DFT results

ditin pyrophosphate (Sn₂P₂O₇) [C2/c] was studied in r2SCAN+rVV10, where its electron mass within layers equals 2.0 m_e, its electron density of states mass equals 6.3 m_e, its effective density of conduction states at 300 K equals 4e+20 per cm³, its distance to the next conduction band equals 0.00 eV, its hole mass equals 0.75 m_e and its hole mass within layers equals 0.58 m_e.
AgHgI₂ [P-1] was studied in r2SCAN+rVV10, where its electron mass within layers equals 0.90 m_e, its electron density of states mass equals 1.5 m_e, its effective density of conduction states at 300 K equals 4.4e+19 per cm³, its distance to the next conduction band equals 1.44 eV, its hole mass equals 1.1 m_e and its hole mass within layers equals 0.96 m_e.
MgIBr [P2₁/m] was studied in r2SCAN+rVV10, where its electron mass within layers equals 0.28 m_e, its electron density of states mass equals 0.31 m_e, its effective density of conduction states at 300 K equals 4.2e+18 per cm³, its distance to the next conduction band equals 0.26 eV, its hole mass equals 0.82 m_e and its hole mass within layers equals 0.62 m_e.
LuSBr [Pmmn] was studied in r2SCAN+rVV10, where its electron mass within layers equals 0.58 m_e, its electron density of states mass equals 0.78 m_e, its effective density of conduction states at 300 K equals 1.7e+19 per cm³, its distance to the next conduction band equals 0.59 eV, its hole mass equals 0.73 m_e and its hole mass within layers equals 0.52 m_e.
MgPaI6 [C2/m] was studied in r2SCAN+rVV10, where its electron mass within layers equals 6.7 m_e, its electron density of states mass equals 9.4 m_e, its effective density of conduction states at 300 K equals 7.2e+20 per cm³, its distance to the next conduction band of its spin equals 0.00 eV, its distance to the conduction bottom of the other spin equals 0.53 eV and its hole density of states mass equals 22 m_e.
Bi2OS2 [C2/m] was studied in r2SCAN+rVV10, where its electron mass within layers equals 1.2 m_e, its electron density of states mass equals 1.1 m_e, its effective density of conduction states at 300 K equals 2.7e+19 per cm³, its distance to the next conduction band equals 0.31 eV, its hole mass equals 2.3 m_e and its hole mass within layers equals 2.1 m_e.
Within r2SCAN+U+rVV10, GdCrCl6 [C2] is found to have an electron mass within layers of 6.8 m_e, an electron density of states mass of 4.5 m_e, an effective density of conduction states at 300 K of 2.4e+20 per cm³, a distance to the next conduction band of its spin of 0.05 eV, a distance to the conduction bottom of the other spin of 1.12 eV and a hole mass of 3.7 m_e.
Within r2SCAN+rVV10, InGaSn2S5 [Cmc21] is found to have an electron mass within layers of 0.42 m_e, an electron density of states mass of 2.2 m_e, an effective density of conduction states at 300 K of 8.2e+19 per cm³, a distance to the next conduction band of 0.00 eV, a hole mass of 0.65 m_e and a hole mass within layers of 0.55 m_e.
Within r2SCAN+rVV10, Tl₂Ca(SeO₃)₂ [C2/m] is found to have an electron mass within layers of 0.61 m_e, an electron density of states mass of 0.80 m_e, an effective density of conduction states at 300 K of 1.8e+19 per cm³, a distance to the next conduction band of 1.18 eV, a hole mass of 1.5 m_e and a hole mass within layers of 2.9 m_e.
vanadium tribromide (VBr₃) [P-1] was studied in r2SCAN+U+rVV10, where its electron mass within layers equals 4.8 m_e, its electron density of states mass equals 3.1 m_e, its effective density of conduction states at 300 K equals 1.4e+20 per cm³, its distance to the next conduction band of its spin equals 0.09 eV, its distance to the conduction bottom of the other spin equals 1.20 eV and its hole mass equals 2.6 m_e.
Within r2SCAN+rVV10, AsSeS [C2/m] is found to have an electron mass within layers of 0.97 m_e, an electron density of states mass of 0.55 m_e, an effective density of conduction states at 300 K of 1e+19 per cm³, a distance to the next conduction band of 1.04 eV, a hole mass of 0.56 m_e and a hole mass within layers of 0.41 m_e.
NpP₂O₆F₂ [C2/m] was studied in r2SCAN+rVV10, where its electron mass within layers equals 4.4 m_e, its electron density of states mass equals 10 m_e, its effective density of conduction states at 300 K equals 8.4e+20 per cm³, its distance to the next conduction band of its spin equals 0.04 eV, its hole mass equals 2.9 m_e and its hole mass within layers equals 1.9 m_e.